Computed values

At the r2SCAN+rVV10 level, C2/m Al2O3(100) on I-42d AgAlS2(101) shows a work of separation of 0.67 J/m², a shortest distance across of 1.84 Å and an interface dipole of -1.76 eV.

According to r2SCAN+rVV10, P6222 NbSi2(10-10) on F-43m InSb(110) (remark: this method failed a lab check: work of separation) has a work of separation of 1.60 J/m².

At the r2SCAN+rVV10 level, the Ru(0001)–molybdenum disilicide-type WSi2(001) interface (remark: this method failed its lab check) shows a work of separation of 4.85 J/m², a work of adhesion (at most twice the metal's surface energy) of 4.85 J/m² and a contact angle of 60 degrees.

At the r2SCAN+rVV10 level, R-3m Bi(01-12) deposited on Fm-3m YN(100) (remark: this method failed a lab check: work of separation) shows a work of separation of 0.64 J/m².